Computed values

When the reaction ZnCl2(py)2* + 2 H* (on O) → Zn vacancy holding 2 H + ZnCl2(py)2(g) (py = pyridine) at a top Zn atom (originally bonded to 3 O) on unmodified (10-10) surface of B4-type (wurtzite) ZnO (in-plane supercell area: 1.34 nm2) is calculated with rev-vdW-DF2//r²SCAN+rVV10 (remark: not checked against measurements; a state may be metastable), the energy required for desorption of the etch product is 2.76 eV. When HfCl4 adsorbed on the clean Au(111) surface (molecular adsorbate, areal density 0.86 nm⁻²) is calculated with r²SCAN+rVV10 (remark: the real surface's reconstruction is left out), the sum of the net atomic Bader charges over the adsorbate is 0.03 e and the ΔΦ is 0.57 eV. When randomly distributed Rh vacancies in RhSi [Pnma] (Rh-site fraction 24%, overall site fraction 12.0/100) is calculated with PBEsol, the N(E_F) is 0.33 states/(eV atom). When an In atom (bonded to 6 O; 3.86 Å from the defect) at interstitial H (charge -1; as H on metal; nearest metals In at 1.8 Å, In at 1.9 Å, Ga at 3.1 Å, Ga at 3.2 Å and Zn at 3.4 Å) in amorphous form of InGaZnO4 is calculated with HSE06 on r²SCAN geometries (remark: such values missed their lab check, which had only other elements; a learned potential made the glass; usually not the lowest form at this charge; includes a lasting rearrangement of the glass), the indium-115 quadrupolar coupling C_Q is 169 MHz. When an isolated pair of neutral Sr and Hf atoms (lowest electronic state found, relative to the separate atoms) is calculated with scalar-relativistic LDA (remark: not checked against measurements; lacks spin-orbit coupling, which matters here), the interaction energy ΔE_int at 1.8 Å is 7.664 eV, the interaction energy ΔE_int at 2 Å is 2.926 eV, the interaction energy ΔE_int at 2.2 Å is 0.948 eV, the interaction energy ΔE_int at 2.4 Å is 0.131 eV, the interaction energy ΔE_int at 2.6 Å is -0.421 eV and the interaction energy ΔE_int at 2.8 Å is -0.767 eV. When the exchange reaction WCl6(g) + AlI3(g) → WCl5I(g) + AlClI2(g) is calculated with ωB97X-D3(BJ), the W–I internuclear separation for the new bond in the first-listed product is 2.61 Å, the first-product Mayer bond order for the newly created W–I bond is 1.24 and the q_W (Hirshfeld, product 1) is 0.53 e. We ran a collision-limit estimate on CCSD(T)//PBE0-D3(BJ) on the gas-phase reaction [WH5]2 → 2 WH5 (remark: not checked against measurements) and found that its upper-limit estimate of log10(k_∞ / s⁻¹) at T = 200 °C is -25.3, its upper-limit estimate of log10(k_∞ / s⁻¹) at T = 300 °C is -17.5 and its upper-limit estimate of log10(k_∞ / s⁻¹) at T = 400 °C is -12.1. We ran HSE06 on r²SCAN+rVV10 geometries on the anatase polymorph of TiO2 with substitution of 2 Ti by Y and 2 O by F in every 8 formula units (relaxed to zero stress, lowest-energy configuration sampled) (remark: the same calculation in r2SCAN+rVV10 missed its lab check; the rutile cell is partly reconstructed; the anatase cell is partly reconstructed; these methods wrongly put other TiO2 phases below rutile) and found that its ΔE vs. rutile is -155.0 meV per formula unit. When the NiAl(110)/O-terminated α-quartz SiO2(0001) coincidence interface with Mn substituted on Ni sites (solute on the most open Ni site, one per 1.74 nm², 15:8 cell match, 30° rotation, SiO2 strain 2.9% and 0.8%) is calculated with r2SCAN (remark: not checked against measurements; an idealized interface, with no sites tried inside the SiO2; the partner has distorted), the E_seg relative to a substitutional site in bulk NiAl (negative if bound) is -0.56 eV. When the reaction Ni(CH3C(O)CHC(CH2)O)(acac)* → Ni(acac)* + CH3C(O)CHC(CH2)O* on Si-terminated NiSi2(111) (acac: acetylacetonate) is calculated with optB88-vdW//rev-vdW-DF2 (remark: the same calculation in rev-vdW-DF2 missed its lab check; the barrier may be too low, as DFT didn't follow the whole path; the barrier may be far too high, as the path may not begin at the reactant's lowest pose), the activation energy from the adsorbed reactant is 0.74 eV. We ran rev-vdW-DF2//r²SCAN+rVV10 on the reaction WCl5 → WCl4* + Cl* at a full inhibitor layer of acetic acid (bound by AcOH → C2H3O2* + ½ H2; 5.6 per nm²) on TiN (100), bare (1.78 nm² periodic slab model) (remark: not checked against measurements; a product has no bond to the surface, and might desorb) and found that its energy of the adsorbed products relative to the separated reactants is 1.54 eV. When the gas-phase reaction [Mo(OMe)4]2 → 2 Mo(OMe)4 is calculated with PBE0-D3(BJ) (remark: not checked against measurements; a ground state's spin is unsure), the dissociation enthalpy at 298 K is 194.1 kJ/mol and the entropy change of the reaction at 298 K and 1 bar is 205 J/(mol K). We ran HSE06 on r²SCAN geometries on molybdenum-doped SnO2 (space group P42/mnm) with 4.17% of the tin substituted (1.1×10²¹ dopant atoms/cm³) (neutral dopants in a periodic supercell, undoped r2SCAN lattice parameters, without SOC) (remark: not checked against measurements) and found that its molybdenum character of the conduction band edge is 0.8 % and its conduction-band-edge spin splitting ΔE_c (minority − majority) is 0.013 eV. We ran PBEsol on HSE06 geometries on an Al dopant on a Ti site in anatase (TiO2) (charge +1, spin 1, about Cs symmetry, nucleus: O with 1 Al at 1.87 Å and 2 Ti at 1.88 to 2.04 Å, 2.65 Å from the atom with the most spin, mean of 2 alike) (remark: a lower, rearranged state exists) and found that its ¹⁷O isotropic hyperfine coupling constant is -3.92 MHz, its uniaxial hyperfine constant b of the oxygen-17 nucleus (A∥ = a + 2b) is -5.60 MHz, its ¹⁷O quadrupolar coupling constant C_Q is -1.32 MHz and its net spin within the atom's Voronoi cell is 0.084 electrons. When the Mo3Si(110) slab with one Br atom substituted at the Mo site 4.1 Å below its Si-terminated surface is calculated with r²SCAN+rVV10 on rescaled rev-vdW-DF2 geometries (remark: the same calculation in rev-vdW-DF2 missed its lab check on pure metals), the substitution energy ΔE_sub (Br source: HBr gas minus 0.5 H2, Mo sink: solid Mo) is 5.10 eV. When a Zn atom (bonded to 5 O; 2.70 Å from the defect) at an O vacancy holding one H (charge -1; as H on metal; the missing O was bonded to 1 Ga and 2 Zn; nearest metals Ga at 1.5 Å, Zn at 1.7 Å, Zn at 1.8 Å, Zn at 2.7 Å and Ga at 3.3 Å) in amorphous multicomponent oxide with In, Ga and Zn cations in a mole ratio of 1:3:6 is calculated with HSE06 on r²SCAN geometries (remark: such values missed their lab check; a learned potential made the glass; metals trap two of the electrons, and in HSE06 such forms are almost never as stable as charge +1), the ⁶⁷Zn quadrupolar coupling constant C_Q is 19.6 MHz.